Relaxed structures from a DFT study of O3 adsorbed on fluorinated wurtzite ZnO(0001), with 5.6 bridging F per nm²

They can include metastable forms and reference structures, such as a clean host or a free molecule. Learned potentials proposed many of the starting structures, and made any amorphous part.

A slab (F6H6O51Zn48), relaxed in r2SCAN+rVV10 with the first 54 atoms held:
111
Lattice="11.174 0 0 -5.587 9.677 0 0 0 28" pbc="T T F"
H 0.863 1.576 5
H 6.45 1.576 5
H 0.863 4.802 5
H 6.45 4.801 5
H 0.863 8.027 5
H 6.45 8.027 5
O 0.86 1.577 5.964
O 6.447 1.577 5.964
O 3.672 3.197 5.997
O 9.259 3.197 5.997
O 0.86 4.803 5.964
O 6.447 4.803 5.964
O -1.915 6.423 5.997
O 3.672 6.423 5.997
O 0.86 8.028 5.964
O 6.447 8.029 5.964
O -1.915 9.648 5.997
O 3.672 9.649 5.997
Zn 4.475 1.585 6.592
Zn 10.062 1.585 6.592
Zn 1.898 3.19 6.626
Zn 7.486 3.19 6.626
Zn -1.112 4.81 6.592
Zn 4.475 4.81 6.592
Zn -3.688 6.416 6.626
Zn 1.899 6.416 6.626
Zn -1.112 8.036 6.592
Zn 4.475 8.036 6.592
Zn -3.688 9.642 6.626
Zn 1.898 9.642 6.626
O 4.606 1.587 8.586
O 10.193 1.587 8.586
O 1.752 3.179 8.559
O 7.339 3.179 8.559
O -0.981 4.812 8.586
O 4.606 4.812 8.586
O 1.752 6.405 8.559
O 7.339 6.405 8.559
O -0.981 8.038 8.586
O 4.606 8.038 8.586
O -3.836 9.63 8.559
O 1.752 9.63 8.559
Zn 3.638 3.2 9.166
Zn 9.225 3.2 9.166
Zn -1.949 6.425 9.166
Zn 3.638 6.425 9.166
Zn -1.949 9.651 9.166
Zn 3.638 9.651 9.166
Zn 0.864 1.565 9.272
Zn 6.451 1.565 9.272
Zn 0.864 4.791 9.272
Zn 6.451 4.79 9.272
Zn 0.864 8.016 9.272
Zn 6.451 8.016 9.272
O 3.575 3.203 11.126
O 9.198 3.207 11.145
O -1.961 6.383 11.148
O 3.614 6.439 11.114
O 3.596 9.639 11.137
O -1.971 9.664 11.132
O 0.878 1.549 11.231
O 6.437 1.574 11.223
O 0.894 4.799 11.23
O 6.46 4.817 11.207
O 6.445 7.991 11.237
O 0.877 8.062 11.202
Zn 10.136 1.577 11.701
Zn 4.546 4.816 11.707
Zn -1.024 8.03 11.679
Zn 4.539 1.624 11.769
Zn -0.989 4.79 11.793
Zn 4.537 8.03 11.791
Zn 7.348 3.197 11.885
Zn 7.394 6.394 11.946
Zn 1.801 6.45 11.878
Zn -3.787 9.594 11.881
Zn 1.787 9.661 11.939
Zn 1.779 3.179 11.955
O 10.126 1.594 13.643
O 4.544 4.835 13.611
O -1.059 8.031 13.605
O 4.46 1.684 13.705
O 4.466 8.061 13.731
O 7.339 3.214 13.839
O -0.905 4.718 13.765
O 1.808 6.581 13.811
O 7.373 0.026 13.906
O 1.702 3.089 13.938
O 7.479 6.369 13.933
O -3.745 9.504 13.877
Zn 0.773 1.418 14.327
Zn 9.207 3.184 14.27
Zn -1.781 6.38 14.322
Zn -1.844 9.663 14.275
Zn 9.272 0.01 14.458
Zn 3.638 3.333 14.507
Zn 6.295 4.805 14.506
Zn 3.67 6.364 14.471
Zn 6.297 7.952 14.515
Zn 0.705 8.089 14.496
Zn 6.266 1.638 14.595
Zn 0.951 4.941 14.55
F 11.005 0.069 15.629
F 5.439 6.449 15.639
F -0.199 6.472 15.632
F -0.276 9.655 15.613
F 5.425 3.214 15.673
F 2.704 4.846 15.654
O 8.347 1.207 16.008
O -1.602 3.012 16.318
O 9.126 1.88 16.813

A slab (F6H6O51Zn48), relaxed in r2SCAN+rVV10 with the first 54 atoms held:
111
Lattice="11.174 0 0 -5.587 9.677 0 0 0 28" pbc="T T F"
H 0.863 1.576 5
H 6.45 1.576 5
H 0.863 4.802 5
H 6.45 4.801 5
H 0.863 8.027 5
H 6.45 8.027 5
O 0.86 1.577 5.964
O 6.447 1.577 5.964
O 3.672 3.197 5.997
O 9.259 3.197 5.997
O 0.86 4.803 5.964
O 6.447 4.803 5.964
O -1.915 6.423 5.997
O 3.672 6.423 5.997
O 0.86 8.028 5.964
O 6.447 8.029 5.964
O -1.915 9.648 5.997
O 3.672 9.649 5.997
Zn 4.475 1.585 6.592
Zn 10.062 1.585 6.592
Zn 1.898 3.19 6.626
Zn 7.486 3.19 6.626
Zn -1.112 4.81 6.592
Zn 4.475 4.81 6.592
Zn -3.688 6.416 6.626
Zn 1.899 6.416 6.626
Zn -1.112 8.036 6.592
Zn 4.475 8.036 6.592
Zn -3.688 9.642 6.626
Zn 1.898 9.642 6.626
O 4.606 1.587 8.586
O 10.193 1.587 8.586
O 1.752 3.179 8.559
O 7.339 3.179 8.559
O -0.981 4.812 8.586
O 4.606 4.812 8.586
O 1.752 6.405 8.559
O 7.339 6.405 8.559
O -0.981 8.038 8.586
O 4.606 8.038 8.586
O -3.836 9.63 8.559
O 1.752 9.63 8.559
Zn 3.638 3.2 9.166
Zn 9.225 3.2 9.166
Zn -1.949 6.425 9.166
Zn 3.638 6.425 9.166
Zn -1.949 9.651 9.166
Zn 3.638 9.651 9.166
Zn 0.864 1.565 9.272
Zn 6.451 1.565 9.272
Zn 0.864 4.791 9.272
Zn 6.451 4.79 9.272
Zn 0.864 8.016 9.272
Zn 6.451 8.016 9.272
O 3.584 3.183 11.128
O 9.182 3.208 11.133
O -1.998 6.417 11.123
O 3.608 6.426 11.126
O -1.995 9.628 11.133
O 3.588 9.64 11.133
O 0.887 1.579 11.228
O 6.472 1.571 11.233
O 0.876 4.8 11.232
O 6.471 4.784 11.219
O 0.873 8.028 11.231
O 6.476 8.043 11.216
Zn 4.556 1.568 11.69
Zn 10.145 1.585 11.677
Zn -1.033 4.823 11.731
Zn 4.559 4.797 11.679
Zn -1.036 8.016 11.735
Zn 4.574 8.037 11.702
Zn 1.794 6.415 11.924
Zn 7.365 6.416 11.911
Zn 1.781 3.192 11.956
Zn 7.379 3.183 11.953
Zn -3.797 9.644 11.956
Zn 1.782 9.633 11.953
O 4.514 1.546 13.618
O 10.11 1.591 13.603
O 4.536 4.781 13.605
O 4.603 8.045 13.635
O -1.066 4.849 13.665
O -1.075 7.985 13.666
O 1.863 6.422 13.9
O 7.331 6.387 13.859
O -3.784 9.673 13.945
O 1.802 3.208 13.959
O 7.401 3.165 13.955
O 1.814 9.621 13.957
Zn 3.719 3.175 14.294
Zn 9.316 3.207 14.311
Zn 3.759 6.417 14.278
Zn 3.729 9.647 14.298
Zn -1.92 6.417 14.447
Zn -1.875 9.612 14.354
Zn 0.682 1.594 14.543
Zn 6.272 1.561 14.543
Zn 0.718 4.836 14.543
Zn 6.293 4.785 14.513
Zn 0.712 8.002 14.536
Zn 6.323 8.028 14.612
F 10.865 0.004 15.635
F -0.283 3.175 15.633
F 5.305 3.173 15.617
F 5.302 6.391 15.64
F -0.276 9.659 15.64
F -0.051 6.429 15.671
O -3.333 8.002 16.105
O -2.719 5.925 16.406
O -3.353 6.949 16.878

A slab (F6H6O51Zn48), relaxed in r2SCAN+rVV10 with the first 54 atoms held:
111
Lattice="11.174 0 0 -5.587 9.677 0 0 0 28" pbc="T T F"
H 0.863 1.576 5
H 6.45 1.576 5
H 0.863 4.802 5
H 6.45 4.801 5
H 0.863 8.027 5
H 6.45 8.027 5
O 0.86 1.577 5.964
O 6.447 1.577 5.964
O 3.672 3.197 5.997
O 9.259 3.197 5.997
O 0.86 4.803 5.964
O 6.447 4.803 5.964
O -1.915 6.423 5.997
O 3.672 6.423 5.997
O 0.86 8.028 5.964
O 6.447 8.029 5.964
O -1.915 9.648 5.997
O 3.672 9.649 5.997
Zn 4.475 1.585 6.592
Zn 10.062 1.585 6.592
Zn 1.898 3.19 6.626
Zn 7.486 3.19 6.626
Zn -1.112 4.81 6.592
Zn 4.475 4.81 6.592
Zn -3.688 6.416 6.626
Zn 1.899 6.416 6.626
Zn -1.112 8.036 6.592
Zn 4.475 8.036 6.592
Zn -3.688 9.642 6.626
Zn 1.898 9.642 6.626
O 4.606 1.587 8.586
O 10.193 1.587 8.586
O 1.752 3.179 8.559
O 7.339 3.179 8.559
O -0.981 4.812 8.586
O 4.606 4.812 8.586
O 1.752 6.405 8.559
O 7.339 6.405 8.559
O -0.981 8.038 8.586
O 4.606 8.038 8.586
O -3.836 9.63 8.559
O 1.752 9.63 8.559
Zn 3.638 3.2 9.166
Zn 9.225 3.2 9.166
Zn -1.949 6.425 9.166
Zn 3.638 6.425 9.166
Zn -1.949 9.651 9.166
Zn 3.638 9.651 9.166
Zn 0.864 1.565 9.272
Zn 6.451 1.565 9.272
Zn 0.864 4.791 9.272
Zn 6.451 4.79 9.272
Zn 0.864 8.016 9.272
Zn 6.451 8.016 9.272
O 3.592 3.177 11.133
O 9.175 3.189 11.132
O -1.992 6.433 11.133
O 3.584 6.41 11.128
O -1.998 9.643 11.123
O 3.607 9.652 11.126
O 0.888 1.592 11.216
O 6.459 1.577 11.231
O 0.886 4.804 11.228
O 6.472 4.797 11.232
O 0.876 8.026 11.232
O 6.471 8.01 11.219
Zn 4.551 1.565 11.735
Zn 10.161 1.586 11.701
Zn -1.029 4.811 11.677
Zn 4.556 4.795 11.689
Zn -1.033 8.049 11.731
Zn 4.559 8.023 11.678
Zn -3.809 9.642 11.911
Zn 1.794 9.641 11.925
Zn 1.79 3.193 11.956
Zn 7.369 3.182 11.953
Zn 1.781 6.418 11.956
Zn 7.379 6.409 11.953
O 10.19 1.594 13.635
O -1.064 4.817 13.604
O 4.515 4.774 13.618
O 4.537 8.008 13.604
O 4.511 1.535 13.666
O -1.066 8.076 13.665
O 1.803 3.222 13.945
O -3.842 9.614 13.859
O 1.862 9.648 13.901
O 7.402 3.17 13.957
O 1.802 6.435 13.959
O 7.401 6.39 13.955
Zn 9.316 3.196 14.299
Zn -1.857 6.433 14.311
Zn 3.719 6.402 14.294
Zn 3.759 9.644 14.278
Zn 3.713 3.163 14.351
Zn -1.92 9.643 14.449
Zn 6.299 1.551 14.537
Zn 0.683 4.82 14.543
Zn 6.273 4.787 14.543
Zn 6.294 8.012 14.513
Zn 0.717 8.062 14.543
Zn 0.737 1.578 14.611
F -0.308 3.229 15.635
F 5.312 3.21 15.639
F -0.282 6.403 15.633
F 5.305 6.4 15.617
F 5.301 9.619 15.64
F -0.056 9.656 15.669
O 2.253 1.538 16.113
O -2.733 9.133 16.404
O 2.22 0.48 16.877

A slab (F6H6O51Zn48), relaxed in r2SCAN+rVV10 with the first 54 atoms held:
111
Lattice="11.174 0 0 -5.587 9.677 0 0 0 28" pbc="T T F"
H 0.863 1.576 5
H 6.45 1.576 5
H 0.863 4.802 5
H 6.45 4.801 5
H 0.863 8.027 5
H 6.45 8.027 5
O 0.86 1.577 5.964
O 6.447 1.577 5.964
O 3.672 3.197 5.997
O 9.259 3.197 5.997
O 0.86 4.803 5.964
O 6.447 4.803 5.964
O -1.915 6.423 5.997
O 3.672 6.423 5.997
O 0.86 8.028 5.964
O 6.447 8.029 5.964
O -1.915 9.648 5.997
O 3.672 9.649 5.997
Zn 4.475 1.585 6.592
Zn 10.062 1.585 6.592
Zn 1.898 3.19 6.626
Zn 7.486 3.19 6.626
Zn -1.112 4.81 6.592
Zn 4.475 4.81 6.592
Zn -3.688 6.416 6.626
Zn 1.899 6.416 6.626
Zn -1.112 8.036 6.592
Zn 4.475 8.036 6.592
Zn -3.688 9.642 6.626
Zn 1.898 9.642 6.626
O 4.606 1.587 8.586
O 10.193 1.587 8.586
O 1.752 3.179 8.559
O 7.339 3.179 8.559
O -0.981 4.812 8.586
O 4.606 4.812 8.586
O 1.752 6.405 8.559
O 7.339 6.405 8.559
O -0.981 8.038 8.586
O 4.606 8.038 8.586
O -3.836 9.63 8.559
O 1.752 9.63 8.559
Zn 3.638 3.2 9.166
Zn 9.225 3.2 9.166
Zn -1.949 6.425 9.166
Zn 3.638 6.425 9.166
Zn -1.949 9.651 9.166
Zn 3.638 9.651 9.166
Zn 0.864 1.565 9.272
Zn 6.451 1.565 9.272
Zn 0.864 4.791 9.272
Zn 6.451 4.79 9.272
Zn 0.864 8.016 9.272
Zn 6.451 8.016 9.272
O 3.583 3.2 11.131
O 9.198 3.203 11.14
O -1.964 6.376 11.15
O 3.618 6.444 11.118
O 3.599 9.639 11.133
O -1.961 9.669 11.135
O 0.881 1.549 11.23
O 6.437 1.58 11.217
O 0.894 4.794 11.232
O 6.46 4.82 11.207
O 6.441 7.994 11.24
O 0.872 8.052 11.197
Zn 10.138 1.576 11.715
Zn 4.549 4.819 11.708
Zn -1.027 8.026 11.679
Zn 4.552 1.627 11.792
Zn -0.992 4.781 11.802
Zn 4.535 8.041 11.812
Zn 7.354 3.2 11.887
Zn 1.801 6.448 11.874
Zn -3.782 9.596 11.878
Zn 1.783 9.661 11.922
Zn 1.784 3.175 11.956
Zn 7.391 6.4 11.955
O 10.14 1.592 13.649
O 4.545 4.837 13.611
O -1.065 8.012 13.602
O 4.495 1.683 13.728
O 7.339 3.229 13.828
O -0.908 4.699 13.771
O 1.811 6.563 13.805
O 4.456 8.071 13.751
O 1.72 3.076 13.939
O 7.473 6.38 13.941
O -3.722 9.504 13.865
O 1.754 9.67 13.864
Zn 0.781 1.408 14.338
Zn 9.203 3.159 14.316
Zn -1.786 6.363 14.326
Zn -1.827 9.66 14.278
Zn 9.25 0.036 14.483
Zn 3.657 3.329 14.517
Zn 6.3 4.809 14.513
Zn 3.673 6.369 14.476
Zn 6.288 7.976 14.545
Zn 0.705 8.08 14.488
Zn 0.949 4.929 14.554
Zn 6.323 1.628 14.667
F 11.071 0.049 15.631
F 2.706 4.836 15.648
F 5.434 6.44 15.642
F -0.189 6.457 15.621
F -0.288 9.621 15.619
F 5.429 3.235 15.679
O 8.2 1.222 15.901
O 9.408 3.055 16.352
O 8.83 1.977 16.845

A slab (F6H6O51Zn48), relaxed in r2SCAN+rVV10 with the first 54 atoms held:
111
Lattice="11.174 0 0 -5.587 9.677 0 0 0 28" pbc="T T F"
H 0.863 1.576 5
H 6.45 1.576 5
H 0.863 4.802 5
H 6.45 4.801 5
H 0.863 8.027 5
H 6.45 8.027 5
O 0.86 1.577 5.964
O 6.447 1.577 5.964
O 3.672 3.197 5.997
O 9.259 3.197 5.997
O 0.86 4.803 5.964
O 6.447 4.803 5.964
O -1.915 6.423 5.997
O 3.672 6.423 5.997
O 0.86 8.028 5.964
O 6.447 8.029 5.964
O -1.915 9.648 5.997
O 3.672 9.649 5.997
Zn 4.475 1.585 6.592
Zn 10.062 1.585 6.592
Zn 1.898 3.19 6.626
Zn 7.486 3.19 6.626
Zn -1.112 4.81 6.592
Zn 4.475 4.81 6.592
Zn -3.688 6.416 6.626
Zn 1.899 6.416 6.626
Zn -1.112 8.036 6.592
Zn 4.475 8.036 6.592
Zn -3.688 9.642 6.626
Zn 1.898 9.642 6.626
O 4.606 1.587 8.586
O 10.193 1.587 8.586
O 1.752 3.179 8.559
O 7.339 3.179 8.559
O -0.981 4.812 8.586
O 4.606 4.812 8.586
O 1.752 6.405 8.559
O 7.339 6.405 8.559
O -0.981 8.038 8.586
O 4.606 8.038 8.586
O -3.836 9.63 8.559
O 1.752 9.63 8.559
Zn 3.638 3.2 9.166
Zn 9.225 3.2 9.166
Zn -1.949 6.425 9.166
Zn 3.638 6.425 9.166
Zn -1.949 9.651 9.166
Zn 3.638 9.651 9.166
Zn 0.864 1.565 9.272
Zn 6.451 1.565 9.272
Zn 0.864 4.791 9.272
Zn 6.451 4.79 9.272
Zn 0.864 8.016 9.272
Zn 6.451 8.016 9.272
O 3.591 3.203 11.114
O 9.194 3.202 11.139
O -1.966 6.391 11.142
O 3.592 6.421 11.113
O 3.599 9.634 11.146
O -1.996 9.66 11.137
O 0.874 1.553 11.22
O 6.444 1.576 11.23
O 0.894 4.804 11.218
O 6.471 4.815 11.211
O 6.457 8.007 11.239
O 0.877 8.059 11.214
Zn 10.142 1.581 11.714
Zn 4.55 4.811 11.701
Zn -1.033 8.033 11.684
Zn 4.533 1.61 11.752
Zn -0.994 4.79 11.776
Zn 4.541 8.006 11.753
Zn 1.78 3.177 11.929
Zn 7.358 3.196 11.905
Zn 1.78 6.434 11.916
Zn -3.811 9.62 11.936
Zn 7.39 6.402 11.95
Zn 1.78 9.657 11.954
O 10.124 1.587 13.65
O 4.582 4.822 13.601
O -1.075 8.043 13.609
O 4.457 1.663 13.681
O -0.912 4.743 13.721
O 4.48 7.96 13.686
O 1.771 6.544 13.85
O 1.773 3.105 13.863
O 7.374 3.205 13.868
O 7.474 6.388 13.937
O -3.795 9.573 13.938
O 7.389 0.033 13.953
Zn 9.265 3.195 14.319
Zn -1.785 6.376 14.315
Zn 3.716 9.63 14.315
Zn -1.878 9.666 14.289
Zn 0.735 1.514 14.511
Zn 6.247 1.636 14.544
Zn 3.652 3.321 14.481
Zn 6.311 4.804 14.534
Zn 3.656 6.321 14.475
Zn 0.686 8.079 14.52
Zn 6.274 7.963 14.55
Zn 0.91 4.859 14.678
F 5.421 3.207 15.648
F 5.459 6.418 15.648
F -0.285 9.648 15.607
F 5.309 9.636 15.626
F 2.762 4.86 15.654
F -0.232 6.462 15.651
O 0.269 3.071 15.906
O 9.248 3.059 16.356
O -0.707 2.98 16.856
